Computed values

According to revPBE, Li4CuAsF3 in P6/mmm (at 4.5 GPa) has a mean density of states in a window of roughly ±0.2 eV centred on E_F of 0.431 states/eV per atom.
According to DFT-r2SCAN, ScNb3 in P2/m (-2% uniaxial strain along [100]) has a mean density of states in a window of roughly ±0.2 eV centred on E_F of 1.229 states/eV per atom.
According to WC, SnSi4C2Ge3 in Cm (-1% uniaxial strain along [001]) has a mean density of states in a window of roughly ±0.2 eV centred on E_F of 0.114 states/eV per atom.
According to DFT (LDA), fluorite-type Sn2Pt has a mean density of states in a window of roughly ±0.2 eV centred on E_F of 0.370 states/eV per atom and an avg. Fermi velocity v_F of 9.001 10⁵ m/s.
According to DFT (LDA), SiSe2 in P42/mnm has a mean density of states in a window of roughly ±0.2 eV centred on E_F of 0.235 states/eV per atom.
At the DFT-PBEsol level, CaAl2PbO6 in P4/mmm (at 1.5 GPa) shows a mean density of states in a window of roughly ±0.2 eV centred on E_F of 0.596 states/eV per atom.
According to PBE+D3(BJ), MoTaS3Se in P3m1, no. 156 has a mean density of states in a window of roughly ±0.2 eV centred on E_F of 0.411 states/eV per atom.
At the DFT-r2SCAN level, CdMg in Pm-3m, no. 221 shows a mean density of states in a window of roughly ±0.2 eV centred on E_F of 0.311 states/eV per atom and an avg. Fermi velocity v_F of 12.88 10⁵ m/s.
According to DFT-PBEsol, Pb3Ag2 in P-3m1, no. 164 has a mean density of states in a window of roughly ±0.2 eV centred on E_F of 0.493 states/eV per atom.
According to r2SCAN+rVV10, W2NbGe3Si3 in I4mm, no. 107 has a mean density of states in a window of roughly ±0.2 eV centred on E_F of 0.234 states/eV per atom.
According to DFT-PBEsol, TiZnO3 in Pm-3m, no. 221 (at 8 GPa) (remark: doubtful) has a mean density of states in a window of roughly ±0.2 eV centred on E_F of 0.081 states/eV per atom.
At the DFT (LDA) level, NiMnCoFe in P4mm, no. 99 (on the lattice of FeCoPtNi) shows a mean density of states in a window of roughly ±0.2 eV centred on E_F of 1.020 states/eV per atom, a spin polarization ratio near the Fermi energy of -65.17 % and a maximum local spin moment of 3.300 Bohr magnetons.
According to DFT (LDA), Ge5Si2C3 in Cm, no. 8 (at 12 GPa) has a mean density of states in a window of roughly ±0.2 eV centred on E_F of 0.234 states/eV per atom.
According to DFT (LDA), LiGaSSe in P3m1 (+2% biaxial strain in the (0001) plane) has a mean density of states in a window of roughly ±0.2 eV centred on E_F of 0.182 states/eV per atom, an elastic strain energy of 3.652 meV per atom and a mean in-plane normal stress in the tension-positive convention of 1.416 GPa.
At the r2SCAN+rVV10 level, PtNbS2Se2 in P-6m2, no. 187 shows a mean density of states in a window of roughly ±0.2 eV centred on E_F of 0.696 states/eV per atom.
At the DFT-PBEsol level, AgCu2Sn in Amm2 (+1% biaxial strain in the (100) plane) shows a mean density of states in a window of roughly ±0.2 eV centred on E_F of 0.260 states/eV per atom, an elastic strain energy of 1.131 meV per atom and a mean in-plane normal stress in the tension-positive convention of 1.241 GPa.